DFT results

LC-ωPBE-D3(BJ)/SMD//B3LYP-D4 with no outer waters predicts that the anation of [Ru(H2O)6]³⁺ by C2H3O2⁻ in aqueous medium to yield [Ru(C2H3O2)(H2O)5]²⁺ and H2O (ligand, in any protonation state: acetate) (remark: the same calculation in ωB97M-V/SMD missed its lab check; the method's mean absolute error on like measurements is 8.8 log units) has a log10 of the association constant at 25 °C of 16.3.
transition-state theory on HSE06-D3(BJ)//r²SCAN+rVV10 predicts that the reaction APTES → Si(OEt)2(C3H8N)* + OEt* (with further changes of bonds; APTES = (3-aminopropyl)triethoxysilane) on amorphous HfO2 with 6.7 OH per nm² (1.19 nm² cell, gas at 10 Pa) (remark: r2SCAN+rVV10 missed its lab check on sticking probabilities; a lower path may exist; one patch of a glass that a learned potential made; other bonds change too; the product can fall back, so it assumes a further step that takes 1 s) has a log10 of the site-normalized net reaction rate in s⁻¹ at 150 °C, with competing channels neglected of -1.1, a log10 of the site-normalized net reaction rate in s⁻¹ at 250 °C, with competing channels neglected of 1.2, a log10 of the site-normalized net reaction rate in s⁻¹ at 350 °C, with competing channels neglected of 2.2 and a log10 of the site-normalized net reaction rate in s⁻¹ at 450 °C, with competing channels neglected of 0.0.
TASK on r²SCAN geometries predicts that O-site-doped In2O3 (Ia-3) with [F]/([F] + [O]) = 2.08% (9.5×10²⁰ cm⁻³) (periodic array of neutral dopants, at the undoped r2SCAN lattice, no spin-orbit coupling) (remark: the same calculation in HSE06 missed its lab check) has a rigid-band blue shift of the absorption edge of the undoped host at the same electron density of 1.128 eV, an optical effective mass m*_opt from rigidly filling the undoped host's conduction band with as many electrons of 0.397 m_e and a ħω_p (unscreened, undoped host in the RBA, equal electron density) of 1.82 eV.
transition-state theory on r²SCAN+rVV10 predicts that the etch step (*O)Si(CH3)3 + H2O(g) → *OH + Si(CH3)3(OH)(g) (H2O breaking the last Si-O back bond) on trimethylsilyl-passivated SiO2 (101) surface (α-cristobalite model) with 2.4 ≡Si-O-SiMe3 and 2.4 OH per nm² (1.63 nm² cell) (remark: this method missed its lab check on barriers; a higher saddle may lie on the way) has a base-10 logarithm of the forward rate per unoccupied site in s⁻¹, from the gas at 1 Torr, 250 °C of -8.7, a base-10 logarithm of the forward rate per unoccupied site in s⁻¹, from the gas at 1 Torr, 600 °C of -4.6, a log10(k/s⁻¹) from the adsorbed state at 25 °C of -18.0, a log10(k/s⁻¹) from the adsorbed state at 250 °C of -5.1 and a log10(k/s⁻¹) from the adsorbed state at 600 °C of 1.7.
LC-ωPBE-D3(BJ)/SMD//B3LYP-D4 predicts that the aqueous cleavage of the Si-Si bond of SiF-Si across the dimer of a nine-atom cage cut from Si(100) and capped with H (a cluster model of silicon) by F⁻ (3 further explicit waters, etchant at 1 mol/L, associative path) (remark: this method missed its lab check) has a ΔG‡ at 25 °C (maximum rise in G from the reactants or any prior minimum) of 60.7 kJ/mol and a log10 k (Eyring, per bond, k in s⁻¹, 25 °C, 1 M etchant) of 2.2.
rev-vdW-DF2 predicts that the reaction Mo(C6H6)* + O* → Mo* + cyclo[CH(O)CHCHCHCHCH]* on Mo(110) (remark: this method missed its lab check; only an estimate, as no saddle converged) has a reaction barrier referenced to the separately adsorbed reactants of 1.94 eV.
CCSD(T)//PBE0-D3(BJ) gives the gas-phase reaction Bi(OiPr)3 + NH3 → Bi(NH2)(OiPr)2 + iPrOH (remark: not checked against measurements) a ΔH_rxn at 298 K of 40.3 kJ/mol.
DFT-r2SCAN predicts that Zn-Si co-doped wurtzite AlN with 16.7% Zn and 16.7% Si on the cation sites ((0001) film at +1% biaxial strain, one quasi-random Al32Zn8Si8N48 cell) (remark: not checked against measurements) has a stiffened longitudinal acoustic velocity along c of 10.11 km/s.
LC-ωPBE-D3(BJ)/SMD//B3LYP-D4 predicts that the aqueous cleavage of the Si-O bond of Si(CH3)3-OSi(OH)3 (a cluster model of a silylated oxide or low-k film) by HO2⁻ (keeping its O-O bond) (3 further explicit waters, etchant at 1 mol/L, associative path) (remark: this method missed its lab check; the change with temperature is unreliable) has a log10 k (Eyring, per bond, k in s⁻¹, 80 °C, 1 M etchant) of 0.5.
HSE06-D3//r²SCAN+rVV10 gives SiCl4 adsorbed on H-terminated Si(100)-(2×1) with one H per dimer atom (coverage 0.85 per nm², intact) (remark: not checked against measurements) an adsorption energy, negative when adsorption is favourable of -0.46 eV.
transition-state theory on PBEsol predicts that a lone Cu adatom on two epitaxial Ru monolayers strained to the in-plane lattice of the underlying Rh(111) (remark: not checked against measurements; the added element's arrangement is assumed; only a scale, as the barrier is under 3 kT) has a per-path rate constant for hopping in the lowest-barrier direction at 250 °C of 1.5e+11 s⁻¹ and a per-path rate constant for hopping in the lowest-barrier direction at 400 °C of 2.7e+11 s⁻¹.
B2GP-PLYP-D3(BJ)//ωB97X-D3(BJ) gives the gas-phase dissociative electron attachment e⁻ + GaH3(PMe3) → GaH2(PMe3) + H⁻ (remark: not checked against measurements) a thermochemical threshold E_th(0 K) of 2.87 eV.
DFT-HSE06 predicts that wurtzite Al0.67Sc0.33N with Mg on 4.17% of the cation sites and O on 4.17% of the anion sites (stress-free, one quasi-random Al30Sc16Mg2N46O2 cell) (remark: not checked against measurements) has a lattice parameter a of 3.280 Å and a c lattice parameter of 4.961 Å.
DFT-PBEsol gives L21 Pd2ZrAl (remark: the lattice has imaginary phonons at 295 K in one or more functionals) a lattice parameter a of 6.3841 Å. Measurements on Pd2ZrAl (Fm-3m) find a = 6.406 Å (L2_1 Heusler, polycrystal, powder XRD).
transition-state theory on optB88-vdW//r²SCAN+rVV10 gives (benzene)(1,3-cyclohexadiene)ruthenium adsorbed on a full inhibitor layer of aniline (bound by aniline → C6H6N* + ½ H2; 4.5 per nm²), less one molecule per cell, on bare (100) face of TiN (1.78 nm² cell) (remark: not checked against measurements; its electronic state is in doubt; with estimated vibrations) an Arrhenius desorption activation energy of the intact molecule at 250 °C of 0.75 eV, a log10 of the rate constant for non-dissociative desorption in s⁻¹ at 150 °C of 9.0, a log10 of the rate constant for non-dissociative desorption in s⁻¹ at 250 °C of 10.7 and a log10 of the rate constant for non-dissociative desorption in s⁻¹ at 350 °C of 11.9.
DFT-PBEsol predicts that the [-12-10] step (for a miscut toward (0001)) on the (10-11) surface of ruthenium in #194 (unreconstructed, terrace ending in a close pair of planes, one layer high, from the vicinal (10-12) surface with terraces 6.0 Å wide, second lowest-energy edge termination in PBEsol, whose least coordinated atom is Ru with 7 neighbours, for the Ru atom with 11 neighbours within 3.15 Å) has an outward relaxation perpendicular to the vicinal surface relative to the bulk-terminated position of 0.05 Å, a mean bond-length relaxation (d − d_bulk)/d_bulk of -0.4 % and an occupied d-band center relative to the Fermi level of -3.14 eV.